DFT results

Al₃InAs₄ in P4̄3m, Pb_Al, an ordered alloy, in the growth that favours it most, with chemical potentials relative to the elements of -0.18 eV for Pb and -1.24 eV for Al | r2SCAN with HSE06 band edges (remark: not checked against measurements) | formation energy at the VBM for charge state +1 -0.19 eV | formation energy at the VBM for charge state 0 1.15 eV | formation energy at the VBM for charge state -1 2.93 eV | formation energy with the Fermi level at midgap 0.89 eV
ZnMgSe₂ in P4̄m2, Ni_Zn, an ordered alloy, in the growth that favours it most, with chemical potentials relative to the elements of 0 eV for Ni and -0.91 eV for Zn | r2SCAN+rVV10 with HSE06 band edges (remark: not checked against measurements) | formation energy at the VBM for charge state +1 0.20 eV | formation energy at the VBM for charge state 0 0.62 eV | formation energy at the VBM for charge state -1 2.91 eV | formation energy at the VBM for charge state -2 6.76 eV | formation energy with the Fermi level at midgap 0.62 eV
Zn₄SeS₃ in P4̄3m, Mo_Zn, an ordered alloy, in the growth that favours it most, with chemical potentials relative to the elements of 0 eV for Mo and -0.5 eV for Zn | r2SCAN with HSE06 band edges (remark: an unsure finite-size correction; not checked against measurements) | formation energy at the VBM for charge state +3 0.24 eV
ferroelectric lithium niobate in R3c, Re_Li, in the growth that favours it most, with chemical potentials relative to the elements of 0 eV for Re and -2.56 eV for Li | r2SCAN with HSE06 band edges (remark: an unsure finite-size correction; not checked against measurements) | formation energy at the VBM for charge state +6 -15.81 eV | formation energy at the VBM for charge state +5 -13.77 eV
A-lanthanum oxide, Mnᵢ, in the growth that favours it most, with chemical potentials relative to the elements of 0 eV for Mn | r2SCAN with HSE06 band edges (remark: a lower state may be missing; an unsure finite-size correction; not checked against measurements) | formation energy at the VBM for charge state +5 -7.67 eV | formation energy at the VBM for charge state +4 -7.15 eV
AlInP₂ in P4̄m2, As_In, with the pure elements as reservoirs | hybrid DFT (HSE06) (remark: not checked against measurements) | formation energy at the VBM for charge state -2 6.58 eV
Ga3AlP4 in P-43m, Zr on Al's site, an ordered alloy, in the growth that favours it most, with chemical potentials relative to the elements of -2.99 eV for Zr and -1.35 eV for Al | r2SCAN with HSE06 band edges (remark: the defect may not keep this charge in a larger cell; not checked against measurements) | formation energy at the VBM for charge state -2 7.79 eV
Al₃GaP₄ in P4̄3m, K_Ga, an ordered alloy, in the growth that favours it most, with chemical potentials relative to the elements of -0.84 eV for K and -0.66 eV for Ga | r2SCAN with HSE06 band edges (remark: not converged with the cell's size; not checked against measurements) | formation energy at the VBM for charge state +2 3.84 eV | formation energy at the VBM for charge state +1 3.79 eV | formation energy at the VBM for charge state 0 4.39 eV | formation energy at the VBM for charge state -2 6.85 eV
hafnium oxide in P4₂/nmc, Cᵢ, in the growth that favours it most, with chemical potentials relative to the elements of 0 eV for C | r2SCAN with HSE06 band edges (remark: a lower state may be missing; not checked against measurements) | formation energy at the VBM for charge state -2 12.91 eV
Al8SbAs7 in F-43m, S on Sb's site, an ordered alloy, in the growth that favours it most, with chemical potentials relative to the elements of -2.07 eV for S and -0.54 eV for Sb | r2SCAN with HSE06 band edges + a hydrogenic model with r2SCAN's band mass (remark: not checked against measurements) | formation energy at the VBM for charge state 0 0.59 eV
zinc-blende cadmium telluride, Cr_Cd, in the growth that favours it most, with chemical potentials relative to the elements of 0 eV for Cr and -0.23 eV for Cd | r2SCAN+rVV10 with HSE06 band edges (remark: the defect may not keep this charge in a larger cell; not checked against measurements) | formation energy at the VBM for charge state +2 1.01 eV
Al₇InN₈ in Cm, Pt_In, an ordered alloy, with chemical potentials relative to the elements of -1.88 eV for Pt and 0 eV for In | r2SCAN with HSE06 band edges (remark: not checked against measurements) | formation energy at the VBM for charge state +2 3.37 eV | formation energy at the VBM for charge state +1 4.26 eV | formation energy at the VBM for charge state 0 5.92 eV | formation energy at the VBM for charge state -1 8.79 eV | formation energy at the VBM for charge state -2 12.45 eV | formation energy with the Fermi level at midgap 5.92 eV
2H-molybdenum diselenide, Co_Mo, in the growth that favours it most, with chemical potentials relative to the elements of -0.26 eV for Co and -1.39 eV for Mo | r2SCAN+rVV10 with HSE06 band edges (remark: not checked against measurements) | formation energy at the VBM for charge state +1 2.14 eV | formation energy at the VBM for charge state 0 2.40 eV | formation energy at the VBM for charge state -1 3.08 eV | formation energy at the VBM for charge state -2 4.15 eV | formation energy with the Fermi level at midgap 2.39 eV
YAG (YAG) in Ia3̄d, Feᵢ, with the pure elements as reservoirs | hybrid DFT (HSE06) (remark: a lower state may be missing; a hybrid suits this metal reservoir poorly; not checked against measurements) | formation energy at the VBM for charge state 0 6.88 eV | formation energy at the VBM for charge state -1 12.96 eV
MgZn3Se4 in P-43m, Ta on Mg's site, an ordered alloy, in the growth that favours it most, with chemical potentials relative to the elements of -0.07 eV for Ta and -1.49 eV for Mg | r2SCAN with HSE06 band edges (remark: an unsure finite-size correction; not checked against measurements) | formation energy at the VBM for charge state +3 -1.28 eV
ZnMgO₂ in Pmc2₁, Bi_Zn, an ordered alloy, in the growth that favours it most, with chemical potentials relative to the elements of 0 eV for Bi and -1.15 eV for Zn | r2SCAN with HSE06 band edges (remark: the host itself is unstable; the chemical potentials are unsure; an unsure finite-size correction; not checked against measurements) | formation energy at the VBM for charge state +3 -2.18 eV | formation energy at the VBM for charge state +2 -1.99 eV
orthorhombic antimony selenide, W_Sb, on the 4c site with 5 Se neighbours at a mean 2.84 Å, in the growth that favours it most, with chemical potentials relative to the elements of -0.88 eV for W and 0 eV for Sb | r2SCAN+rVV10 with HSE06 band edges (remark: not checked against measurements) | formation energy at the VBM for charge state -1 3.62 eV | formation energy at the VBM for charge state -2 4.82 eV
magnesium aluminate spinel in Fd3̄m, Y_Mg, in the growth that favours it most, with chemical potentials relative to the elements of -1.83 eV for Y and -0.74 eV for Mg | r2SCAN with HSE06 band edges (remark: not checked against measurements) | formation energy at the VBM for charge state +1 -3.02 eV | formation energy at the VBM for charge state -1 11.72 eV | formation energy with the Fermi level at midgap 0.57 eV
cubic SrTiO3 in Pm-3m, Re on Sr's site, with the pure elements as reservoirs | hybrid DFT (HSE06) (remark: an unsure finite-size correction; a hybrid suits this metal reservoir poorly; not checked against measurements) | formation energy at the VBM for charge state +5 -4.29 eV
AlIn₃As₄ in P4̄3m, Be_Al, an ordered alloy, in the growth that favours it most, with chemical potentials relative to the elements of -0.11 eV for Be and -0.92 eV for Al | r2SCAN+rVV10 with HSE06 band edges (remark: not checked against measurements) | formation energy at the VBM for charge state -1 0.84 eV | formation energy with the Fermi level at midgap 0.32 eV
trigonal yttrium oxyfluoride, Pb_Y, in the growth that favours it most, with chemical potentials relative to the elements of -1.39 eV for Pb and -8.27 eV for Y | r2SCAN with HSE06 band edges + a polaron self-interaction correction (remark: not checked against measurements) | formation energy at the VBM for charge state 0 1.22 eV
ferroelectric LiTaO3 in R3c, Nb on Li's site, in the growth that favours it most, with chemical potentials relative to the elements of -0.27 eV for Nb and -1.76 eV for Li | r2SCAN with HSE06 band edges (remark: not checked against measurements) | formation energy at the VBM for charge state +3 -11.01 eV | formation energy at the VBM for charge state +2 -6.80 eV | formation energy at the VBM for charge state +1 -2.49 eV | formation energy at the VBM for charge state 0 1.97 eV | formation energy at the VBM for charge state -1 6.68 eV | formation energy at the VBM for charge state -2 11.40 eV
HZO in P2₁, Re_Hf, an ordered alloy, with the pure elements as reservoirs | hybrid DFT (HSE06) (remark: a hybrid suits this metal reservoir poorly; not checked against measurements) | formation energy at the VBM for charge state -1 12.11 eV | formation energy at the VBM for charge state -3 21.67 eV
rhombohedral antimony telluride, Oᵢ, with the pure elements as reservoirs | hybrid DFT (HSE06) (remark: an unsure finite-size correction; a lower state may be missing; not checked against measurements) | formation energy at the VBM for charge state -2 -0.27 eV